Computed values

With GGA-PBEsol, we obtain for GeSiO4(100) surface (P-421m) (t_film = 8.6 Å) an ionization potential of 8.42 eV.